DFT results

crystal, symmetry, system, method, remark, result
BaSr2Cu, R3m, "neutral Sr-on-Ba antisite, 28-atom cell, from the pure elements", DFT (PBEsol), -, E_f 0.02 eV
PtAg5, -, "(10-10) thin film, ~13 Å thick ({11-20} of the parent hexagonal lattice), outermost Ag replaced by Au", HISS, doubtful, workfunction 5.00 eV
DyTi2InGa3, "Fmm2, #42", -, PET-OMat-S (machine-learned potential), -, bulk modulus 86 GPa
SrCa7, Fm-3m, -, r2SCAN-L, -, DOS within ~0.4 eV of EF 1.178 states/eV per atom
Mn5BGe3, "P63/mcm, #193", "B(Mn)[0] (8-fold site), simulation box of 36 atoms", r2SCAN meta-GGA, -, mean radial displacement of the defect's first coordination shell (positive outward) -0.081 Å; maximum atomic displacement in the host lattice 0.386 Å
NaCu4SeS3, "P3m1, #156", -, r2SCAN meta-GGA, -, E_f -0.48 eV atom⁻¹
NbNi2Al, "P63/mmc, #194", -, r2SCAN meta-GGA, -, lattice parameter along the a axis 4.018 Å; unit-cell parameter c 7.669 Å; crystal density 7.348 g cm⁻³; average nearest-neighbor distance ⟨dNN⟩ 2.451 Å; smallest interatomic separation 2.411 Å
W2Ru5Ir, I4/mmm, -, r2SCAN+SOC, -, DOS within ~0.4 eV of EF 0.743 states/eV per atom